Simulation summary

- Ag₂BInS₄ in I4̄, No. 82, tin dopant on an indium site: r²SCAN with HSE06 band edges (remark: further charges may be stable) no-phonon line energy for hole trapping by the defect in charge state -1 1.45 eV, relaxation energy for hole capture in charge state -1 0.77 eV, mean phonon energy ħω for hole capture at q = -1 16 meV, HR factor S, lower limit (h⁺ capture, charge state -1) 47.1, crossing-point barrier for nonradiative multiphonon hole capture by the center in charge state -1 0.15 eV, vertical emission energy for radiative hole capture by the -1 state 0.69 eV
- O₈Sr₆Ti in Fm3̄m, No. 225, strontium self-interstitial: r²SCAN with HSE06 band edges (remark: further charges may be stable) no-phonon line energy for hole trapping by the defect in charge state +1 3.39 eV, relaxation energy for hole capture in charge state +1 1.18 eV, mean phonon energy ħω for hole capture at q = +1 55 meV, HR factor S, lower limit (h⁺ capture, charge state +1) 21.5, crossing-point barrier for nonradiative multiphonon hole capture by the center in charge state +1 1.04 eV, vertical emission energy for radiative hole capture by the +1 state 2.21 eV